Computed values

According to ωB97M-V/SMD//B3LYP-D4, HCl-assisted aqueous H<sub>2</sub>O<sub>2</sub> oxidation of Si-H in the Si(OSiH<sub>3</sub>)(SiH<sub>3</sub>)<sub>2</sub>-H model cluster of native silicon oxide (3 further explicit waters, etchant at 1 mol/L, its parts already together, multistep oxidation) (remark: this method missed its lab check) has a gas-phase electronic component of the free-energy barrier at 25 °C of 81.9 kJ/mol, an implicit solvation term in ΔG‡ (25 °C) of -10.6 kJ/mol, a zero-point energy contribution to the Gibbs free energy of activation at 25 °C of -6.9 kJ/mol, a thermal enthalpy contribution to the Gibbs free energy of activation at 25 °C of 0.1 kJ/mol and an entropy correction (-TΔS) to the Gibbs activation energy at 25 °C of 53.9 kJ/mol.
At the ωB97M-V/SMD//B3LYP-D4 level, HF-induced rupture of the Si-O linkage in the Si(C<sub>6</sub>H<sub>5</sub>)(OH)<sub>2</sub>-OSiH<sub>3</sub> cluster (a model of a low-k film or a silane monolayer) in aqueous solution (3 further explicit waters, etchant at 1 mol/L, associative path) (remark: this method missed its lab check) shows a gas-phase electronic component of the free-energy barrier at 25 °C of -9.0 kJ/mol, an implicit solvation term in ΔG‡ (25 °C) of -3.5 kJ/mol, a zero-point energy contribution to the Gibbs free energy of activation at 25 °C of 9.0 kJ/mol, a thermal enthalpy contribution to the Gibbs free energy of activation at 25 °C of -1.9 kJ/mol and an entropy correction (-TΔS) to the Gibbs activation energy at 25 °C of 57.9 kJ/mol.
According to ωB97M-V/SMD//B3LYP-D4, the aqueous cleavage of the Ge-H bond of GeH(SiH3)2-H (a cluster model of SiGe) by HF2⁻ with NH4⁺ (3 further explicit waters, etchant at 1 mol/L, its parts already together, direct path with no adduct) (remark: this method missed its lab check; ωB97M-V's barriers for Ge and SiGe are far above those from measured etch rates) has a gas-phase electronic component of the free-energy barrier at 25 °C of 123.0 kJ/mol, an implicit solvation term in ΔG‡ (25 °C) of -38.1 kJ/mol, a zero-point energy contribution to the Gibbs free energy of activation at 25 °C of -1.7 kJ/mol, a thermal enthalpy contribution to the Gibbs free energy of activation at 25 °C of 1.9 kJ/mol and an entropy correction (-TΔS) to the Gibbs activation energy at 25 °C of 47.8 kJ/mol.
At the ωB97M-V/SMD//B3LYP-D4 level, the aqueous cleavage of the Sn-O bond of Sn(OH)3-OSn(OH)3 (a cluster model of SnO2) by H3PO4 (2 further explicit waters, etchant at 1 mol/L, a path on which the metal first binds the new group) (remark: this method missed its lab check; rough, as its top isn't a saddle; the metal has fewer neighbors than in many solids, so may react far more easily than its film; the metal may hold too few waters; ωB97M-V's barriers on metals are below measured ones; forms with a further bridge, which can be much lower, were left out) shows a gas-phase electronic component of the free-energy barrier at 25 °C of 104.9 kJ/mol, an implicit solvation term in ΔG‡ (25 °C) of -47.1 kJ/mol, a zero-point energy contribution to the Gibbs free energy of activation at 25 °C of -3.7 kJ/mol, a thermal enthalpy contribution to the Gibbs free energy of activation at 25 °C of 0.7 kJ/mol and an entropy correction (-TΔS) to the Gibbs activation energy at 25 °C of -2.8 kJ/mol.
According to ωB97M-V/SMD//B3LYP-D4, the aqueous cleavage of the Cd-Te bond of Cd(OH)(H2O)2-TeH (a cluster model of CdTe) by OH⁻ (3 further explicit waters, etchant at 1 mol/L, hydrolysis) (remark: this method missed its lab check; the metal has fewer neighbors than in many solids, so may react far more easily than its film; the metal may hold too few waters; ωB97M-V's barriers on metals are below measured ones) has a gas-phase electronic component of the free-energy barrier at 25 °C of 109.3 kJ/mol, an implicit solvation term in ΔG‡ (25 °C) of -42.8 kJ/mol, a zero-point energy contribution to the Gibbs free energy of activation at 25 °C of -6.5 kJ/mol, a thermal enthalpy contribution to the Gibbs free energy of activation at 25 °C of 1.8 kJ/mol and an entropy correction (-TΔS) to the Gibbs activation energy at 25 °C of -5.9 kJ/mol.
According to ωB97M-V/SMD//B3LYP-D4, water attack on cluster-modeled SiO<sub>2</sub> (Si(OH)F<sub>2</sub>-OSiH<sub>3</sub>) with Si-O bond rupture in aqueous solution (no further explicit waters, etchant at 1 mol/L, associative path) (remark: this method missed its lab check) has a gas-phase electronic component of the free-energy barrier at 25 °C of 100.3 kJ/mol, an implicit solvation term in ΔG‡ (25 °C) of -8.4 kJ/mol, a zero-point energy contribution to the Gibbs free energy of activation at 25 °C of 1.2 kJ/mol, a thermal enthalpy contribution to the Gibbs free energy of activation at 25 °C of -4.6 kJ/mol and an entropy correction (-TΔS) to the Gibbs activation energy at 25 °C of 32.2 kJ/mol.
According to ωB97M-V/SMD//B3LYP-D4, HF-mediated Zr–O bond scission in the ZrO<sub>2</sub> model cluster Zr(OH)<sub>3</sub>-OZr(OH)<sub>3</sub> in water (4 further explicit waters, etchant at 1 mol/L, a path on which the metal first binds the new group) (remark: this method missed its lab check; the metal has fewer neighbors than in many solids, so may react far more easily than its film; the metal may hold too few waters; ωB97M-V's barriers on metals are below measured ones; forms with a further bridge, which can be much lower, were left out) has a gas-phase electronic component of the free-energy barrier at 25 °C of 99.5 kJ/mol, an implicit solvation term in ΔG‡ (25 °C) of -33.8 kJ/mol, a zero-point energy contribution to the Gibbs free energy of activation at 25 °C of -13.0 kJ/mol, a thermal enthalpy contribution to the Gibbs free energy of activation at 25 °C of -3.6 kJ/mol and an entropy correction (-TΔS) to the Gibbs activation energy at 25 °C of 6.7 kJ/mol.
According to ωB97M-V/SMD//B3LYP-D4, the aqueous cleavage of the Ge-Si bond of GeH2-Si on an edge of a ten-atom cage cut from silicon and capped with H, as on a (100) face, with Si elsewhere (a cluster model of SiGe) by HF2⁻ (3 further explicit waters, etchant at 1 mol/L, direct path with no adduct) (remark: this method missed its lab check; ωB97M-V's barriers for Ge and SiGe are far above those from measured etch rates) has a gas-phase electronic component of the free-energy barrier at 25 °C of 44.5 kJ/mol, an implicit solvation term in ΔG‡ (25 °C) of 71.5 kJ/mol, a zero-point energy contribution to the Gibbs free energy of activation at 25 °C of -9.0 kJ/mol, a thermal enthalpy contribution to the Gibbs free energy of activation at 25 °C of 5.6 kJ/mol and an entropy correction (-TΔS) to the Gibbs activation energy at 25 °C of 42.8 kJ/mol.
According to ωB97M-V/SMD//B3LYP-D4, the aqueous cleavage of the Al-N bond of AlCl2(H2O)-NH2 (a cluster model of AlN) by H3PO4 (3 further explicit waters, etchant at 1 mol/L, a path on which the metal first binds the new group) (remark: this method missed its lab check; the metal has fewer neighbors than in many solids, so may react far more easily than its film; the metal may hold too few waters; ωB97M-V's barriers on metals are below measured ones) has a gas-phase electronic component of the free-energy barrier at 25 °C of 56.3 kJ/mol, an implicit solvation term in ΔG‡ (25 °C) of 13.1 kJ/mol, a zero-point energy contribution to the Gibbs free energy of activation at 25 °C of -5.5 kJ/mol, a thermal enthalpy contribution to the Gibbs free energy of activation at 25 °C of -0.5 kJ/mol and an entropy correction (-TΔS) to the Gibbs activation energy at 25 °C of 1.2 kJ/mol.
At the ωB97M-V/SMD//B3LYP-D4 level, the aqueous cleavage of the Ti-N bond of Ti(NH2)3-NHTi(NH2)3 (a cluster model of a nitrogen-rich nitride of Ti) by HO2⁻ (keeping its O-O bond) (3 further explicit waters, etchant at 1 mol/L, a path on which the metal first binds the new group) (remark: this method missed its lab check; the metal has fewer neighbors than in many solids, so may react far more easily than its film; the metal may hold too few waters; ωB97M-V's barriers on metals are below measured ones; forms with a further bridge, which can be much lower, were left out) shows a gas-phase electronic component of the free-energy barrier at 25 °C of -0.7 kJ/mol, an implicit solvation term in ΔG‡ (25 °C) of 52.0 kJ/mol, a zero-point energy contribution to the Gibbs free energy of activation at 25 °C of -4.3 kJ/mol, a thermal enthalpy contribution to the Gibbs free energy of activation at 25 °C of -1.8 kJ/mol and an entropy correction (-TΔS) to the Gibbs activation energy at 25 °C of 0.8 kJ/mol.
At the ωB97M-V/SMD//B3LYP-D4 level, the aqueous cleavage of the In-P bond of In(OH)2(H2O)-PH2 (a cluster model of InP) by water (3 further explicit waters, in pure water, hydrolysis) (remark: this method missed its lab check; the metal has fewer neighbors than in many solids, so may react far more easily than its film; the metal may hold too few waters; ωB97M-V's barriers on metals are below measured ones) shows a gas-phase electronic component of the free-energy barrier at 25 °C of 144.3 kJ/mol, an implicit solvation term in ΔG‡ (25 °C) of -32.8 kJ/mol, a zero-point energy contribution to the Gibbs free energy of activation at 25 °C of -15.3 kJ/mol, a thermal enthalpy contribution to the Gibbs free energy of activation at 25 °C of -2.0 kJ/mol and an entropy correction (-TΔS) to the Gibbs activation energy at 25 °C of 2.6 kJ/mol.
At the ωB97M-V/SMD//B3LYP-D4 level, the aqueous cleavage of the Ga-O bond of Ga(OH)2(H2O)-OZn(OH)(H2O)2 (a cluster model of an oxide of In, Ga, Zn or Sn, such as IGZO or ITO) by oxalic acid (3 further explicit waters, etchant at 1 mol/L, a path on which the metal first binds the new group) (remark: this method missed its lab check; the metal has fewer neighbors than in many solids, so may react far more easily than its film; the metal may hold too few waters; ωB97M-V's barriers on metals are below measured ones; forms with a further bridge, which can be much lower, were left out) shows a gas-phase electronic component of the free-energy barrier at 25 °C of 124.8 kJ/mol, an implicit solvation term in ΔG‡ (25 °C) of -54.2 kJ/mol, a zero-point energy contribution to the Gibbs free energy of activation at 25 °C of -12.8 kJ/mol, a thermal enthalpy contribution to the Gibbs free energy of activation at 25 °C of 3.2 kJ/mol and an entropy correction (-TΔS) to the Gibbs activation energy at 25 °C of -7.2 kJ/mol.
According to ωB97M-V/SMD//B3LYP-D4, the aqueous cleavage of the Si-P bond of SiH2(OH)-PH2 (a cluster model of phosphorus-doped silicon) by water (helped by NH3) (3 further explicit waters, etchant at 1 mol/L, associative path) (remark: this method missed its lab check) has a gas-phase electronic component of the free-energy barrier at 25 °C of -30.5 kJ/mol, an implicit solvation term in ΔG‡ (25 °C) of 25.7 kJ/mol, a zero-point energy contribution to the Gibbs free energy of activation at 25 °C of 3.3 kJ/mol, a thermal enthalpy contribution to the Gibbs free energy of activation at 25 °C of -2.5 kJ/mol and an entropy correction (-TΔS) to the Gibbs activation energy at 25 °C of 56.1 kJ/mol.
At the ωB97M-V/SMD//B3LYP-D4 level, the aqueous cleavage of the Ge-Si bond of Ge(SiH3)2(OH)-SiH3 (a cluster model of SiGe) by OH⁻ with N(CH3)4⁺ (3 further explicit waters, etchant at 1 mol/L, its parts already together, associative path) (remark: this method missed its lab check; ωB97M-V's barriers for Ge and SiGe are far above those from measured etch rates) shows a gas-phase electronic component of the free-energy barrier at 25 °C of -9.0 kJ/mol, an implicit solvation term in ΔG‡ (25 °C) of 38.8 kJ/mol, a zero-point energy contribution to the Gibbs free energy of activation at 25 °C of -2.8 kJ/mol, a thermal enthalpy contribution to the Gibbs free energy of activation at 25 °C of -0.6 kJ/mol and an entropy correction (-TΔS) to the Gibbs activation energy at 25 °C of 57.7 kJ/mol.
According to ωB97M-V/SMD//B3LYP-D4, the aqueous cleavage of the Si-O bond of Si(OH)3-OPO(OH)2 (a cluster model of phosphosilicate glass) by HF with HCl (3 further explicit waters, etchant at 1 mol/L, its parts already together, associative path) (remark: this method missed its lab check) has a gas-phase electronic component of the free-energy barrier at 25 °C of 43.6 kJ/mol, an implicit solvation term in ΔG‡ (25 °C) of -17.2 kJ/mol, a zero-point energy contribution to the Gibbs free energy of activation at 25 °C of 8.1 kJ/mol, a thermal enthalpy contribution to the Gibbs free energy of activation at 25 °C of -4.2 kJ/mol and an entropy correction (-TΔS) to the Gibbs activation energy at 25 °C of 9.6 kJ/mol.
At the ωB97M-V/SMD//B3LYP-D4 level, the aqueous-phase reaction of OH⁻ with SiH(SiH<sub>3</sub>)F-SiH<sub>3</sub> (Si cluster model) that breaks the Si-Si bond (3 further explicit waters, etchant at 1 mol/L, associative path) (remark: this method missed its lab check) shows a gas-phase electronic component of the free-energy barrier at 25 °C of -61.4 kJ/mol, an implicit solvation term in ΔG‡ (25 °C) of 33.5 kJ/mol, a zero-point energy contribution to the Gibbs free energy of activation at 25 °C of 3.3 kJ/mol and a thermal enthalpy contribution to the Gibbs free energy of activation at 25 °C of -2.6 kJ/mol.
At the ωB97M-V/SMD//B3LYP-D4 level, the aqueous cleavage of the In-N bond of In(OH)2(H2O)-NHIn(OH)2(H2O) (a cluster model of InN) by HF with H3O⁺ (3 further explicit waters, etchant at 1 mol/L, its parts already together, a path on which the metal first binds the new group) (remark: this method missed its lab check; the metal has fewer neighbors than in many solids, so may react far more easily than its film; the metal may hold too few waters; ωB97M-V's barriers on metals are below measured ones; forms with a further bridge, which can be much lower, were left out) shows a gas-phase electronic component of the free-energy barrier at 25 °C of 67.3 kJ/mol, an implicit solvation term in ΔG‡ (25 °C) of 3.0 kJ/mol, a zero-point energy contribution to the Gibbs free energy of activation at 25 °C of 2.0 kJ/mol, a thermal enthalpy contribution to the Gibbs free energy of activation at 25 °C of -6.3 kJ/mol and an entropy correction (-TΔS) to the Gibbs activation energy at 25 °C of 12.9 kJ/mol.
At the ωB97M-V/SMD//B3LYP-D4 level, Si–N bond cleavage in Si(OH)<sub>3</sub>-N(CH<sub>3</sub>)SiH<sub>3</sub> (a cluster model of SiCN) by OH⁻ in aqueous solution (3 further explicit waters, etchant at 1 mol/L, associative path) (remark: this method missed its lab check; ωB97M-V's Si-N barriers are far below those from measured etch rates) shows a gas-phase electronic component of the free-energy barrier at 25 °C of 34.0 kJ/mol, an implicit solvation term in ΔG‡ (25 °C) of 20.3 kJ/mol, a zero-point energy contribution to the Gibbs free energy of activation at 25 °C of -0.7 kJ/mol, a thermal enthalpy contribution to the Gibbs free energy of activation at 25 °C of -2.8 kJ/mol and an entropy correction (-TΔS) to the Gibbs activation energy at 25 °C of 7.7 kJ/mol.
At the ωB97M-V/SMD//B3LYP-D4 level, the aqueous cleavage of the Si-H bond in SiH(NH<sub>2</sub>)<sub>2</sub>-H (cluster model of H-rich nitride or polysilazane) by OH⁻ (3 further explicit waters, etchant at 1 mol/L, associative path) (remark: this method missed its lab check) shows a gas-phase electronic component of the free-energy barrier at 25 °C of -43.0 kJ/mol, an implicit solvation term in ΔG‡ (25 °C) of 26.4 kJ/mol, a zero-point energy contribution to the Gibbs free energy of activation at 25 °C of 16.2 kJ/mol, a thermal enthalpy contribution to the Gibbs free energy of activation at 25 °C of -8.0 kJ/mol and an entropy correction (-TΔS) to the Gibbs activation energy at 25 °C of 66.4 kJ/mol.
At the ωB97M-V/SMD//B3LYP-D4 level, the oxidation of the Si–Ge bond in the SiGe cluster model Si(GeH<sub>3</sub>)(OH)F-GeH<sub>3</sub> by H<sub>2</sub>O<sub>2</sub> in aqueous solution (3 further explicit waters, etchant at 1 mol/L, multistep oxidation) (remark: this method missed its lab check; ωB97M-V's barriers for Ge and SiGe are far above those from measured etch rates) shows a gas-phase electronic component of the free-energy barrier at 25 °C of -12.5 kJ/mol, an implicit solvation term in ΔG‡ (25 °C) of 40.1 kJ/mol, a zero-point energy contribution to the Gibbs free energy of activation at 25 °C of 0.5 kJ/mol, a thermal enthalpy contribution to the Gibbs free energy of activation at 25 °C of -2.2 kJ/mol and an entropy correction (-TΔS) to the Gibbs activation energy at 25 °C of 58.0 kJ/mol.
According to ωB97M-V/SMD//B3LYP-D4, the aqueous cleavage of the Si-O bond of SiF3-OSi(OH)3 (a cluster model of SiO2) by acid hydrolysis with H3O⁺ (6 further explicit waters, etchant at 1 mol/L, associative path) (remark: this method missed its lab check; probably too high, as the hydronium must stay beside the bond) has a gas-phase electronic component of the free-energy barrier at 25 °C of 62.5 kJ/mol, an implicit solvation term in ΔG‡ (25 °C) of -85.7 kJ/mol, a zero-point energy contribution to the Gibbs free energy of activation at 25 °C of 5.7 kJ/mol, a thermal enthalpy contribution to the Gibbs free energy of activation at 25 °C of -5.7 kJ/mol and an entropy correction (-TΔS) to the Gibbs activation energy at 25 °C of 68.4 kJ/mol.
According to ωB97M-V/SMD//B3LYP-D4, water attack on cluster-modeled SiO<sub>2</sub> (Si(OSiH<sub>3</sub>)F<sub>2</sub>-OSiH<sub>3</sub>) with Si-O bond rupture in aqueous solution (6 further explicit waters, in pure water, associative path) (remark: this method missed its lab check) has a gas-phase electronic component of the free-energy barrier at 25 °C of -24.5 kJ/mol, an implicit solvation term in ΔG‡ (25 °C) of 2.2 kJ/mol, a zero-point energy contribution to the Gibbs free energy of activation at 25 °C of 8.6 kJ/mol, a thermal enthalpy contribution to the Gibbs free energy of activation at 25 °C of -3.9 kJ/mol and an entropy correction (-TΔS) to the Gibbs activation energy at 25 °C of 60.9 kJ/mol.
At the ωB97M-V/SMD//B3LYP-D4 level, the aqueous cleavage of the Si-Si bond of Si(OH)3-SiF3 (a cluster model of silicon) by HF (3 further explicit waters, etchant at 1 mol/L, associative path) (remark: this method missed its lab check) shows a gas-phase electronic component of the free-energy barrier at 25 °C of -9.9 kJ/mol, an implicit solvation term in ΔG‡ (25 °C) of -23.9 kJ/mol, a zero-point energy contribution to the Gibbs free energy of activation at 25 °C of 13.3 kJ/mol, a thermal enthalpy contribution to the Gibbs free energy of activation at 25 °C of -2.2 kJ/mol and an entropy correction (-TΔS) to the Gibbs activation energy at 25 °C of 56.5 kJ/mol.
According to ωB97M-V/SMD//B3LYP-D4, the aqueous cleavage of the Ge-O bond of GeH(GeH3)2-OH (a cluster model of germanium) by F⁻ (3 further explicit waters, etchant at 1 mol/L, associative path) (remark: this method missed its lab check) has a gas-phase electronic component of the free-energy barrier at 25 °C of -20.0 kJ/mol, an implicit solvation term in ΔG‡ (25 °C) of 48.1 kJ/mol, a zero-point energy contribution to the Gibbs free energy of activation at 25 °C of -2.0 kJ/mol and a thermal enthalpy contribution to the Gibbs free energy of activation at 25 °C of -3.2 kJ/mol.